DFT results

MS-PBEl run on PdGaO2 (space group P63/mmc), neutral Pd vacancy, 32-atom cell, from the pure elements (remark: doubtful: it includes the strain energy of another functional's geometry) finished: defect formation enthalpy ΔH_f = 1.35 eV
r2SCAN run on In2YBa (space group P4/mmm, No. 123), Y_In^0, 32-atom cell, from the pure elements finished: defect formation enthalpy ΔH_f = 1.59 eV
HSE06 run on In2Ga3P3S3 (space group Pm), neutral S interstitial, 33-atom cell, from the pure elements (remark: doubtful: it includes the strain energy of another functional's geometry) finished: defect formation enthalpy ΔH_f = 0.95 eV
HSE06 run on VInCaF6 (space group P312, No. 149), Xe_i^0, 27-atom cell, from the pure elements (remark: doubtful: it includes the strain energy of another functional's geometry) finished: defect formation enthalpy ΔH_f = 2.08 eV
HSE06 run on NbTa4TiC6 (space group P3m1, No. 156), V_Ta^0 (site 3 of 4), 48-atom cell, from the pure elements (remark: doubtful: it includes the strain energy of another functional's geometry) finished: defect formation enthalpy ΔH_f = 4.37 eV
MS-PBEl run on Nb4Zr3N7 (space group Cm, No. 8), V_N^0 (site 7 of 7), 42-atom cell, from the pure elements (remark: doubtful: it includes the strain energy of another functional's geometry) finished: defect formation enthalpy ΔH_f = 2.27 eV
PET-OMat-S (machine-learned potential) run on Zn2CdMgO4 (space group I-42m, No. 121), Zn_Cd^0, 32-atom cell, from the pure elements finished: defect formation enthalpy ΔH_f = -0.82 eV
LDA run on Ga8P7As (space group P1, No. 1), V_Ga^0 (site 5 of 8), 32-atom cell, from the pure elements (remark: doubtful: it includes the strain energy of another functional's geometry) finished: defect formation enthalpy ΔH_f = 4.41 eV